First-principles data

Task: estimate the DFT-PBE result for an ultrathin sheet of ZrPtS2Se2.
Answer: hole mass (harmonic mean over directions) 0.359 m_e